DFT results

With r2SCAN ΔSCF on r2SCAN+rVV10 geometries, we obtain for a Cl atom (bonded to Hf of the surface; accepting an H bond from O) of reacted GeCl4 (split into Cl3Ge (on Hf and O) and Cl (on Hf)) on hydroxylated monoclinic HfO₂(1̄11) surface (2.3 terminal OH/nm², 2.3 bridging OH/nm²) (adsorbate coverage of 0.76 per nm²) (remark: not checked against measurements; other products may be lower) an E_B(Cl 2p3/2) − E_B(Cl 2p3/2, Cl bonded to Ge in GeCl₄ gas) of -3.63 eV, a Cl 2p3/2 binding-energy shift excluding final-state relaxation, relative to Cl bound to Ge in gaseous GeCl₄ of -2.46 eV and a final-state effect on the Cl 2p3/2 core-electron binding energy shift from Cl bonded to Ge in gaseous GeCl₄ of -1.17 eV.
Calculations on the reaction CH3* + H* → CH2* + H2(g) (elimination from an adsorbed fragment; the group's H leaves with the other site's H) at the two atoms of one dimer (Si-CH3 and Si-H) on 3C-SiC(001)-2×1 with H on all other surface sites (lateral cell area of 1.52 nm²) with transition-state theory on r2SCAN+rVV10 (remark: not checked against measurements; a spin crossing wasn't calculated) yield a log10(k/s⁻¹) at 1100 °C of 2.2, a log10(k/s⁻¹) at 1350 °C of 4.1 and a log10(k/s⁻¹) at 1600 °C of 5.6.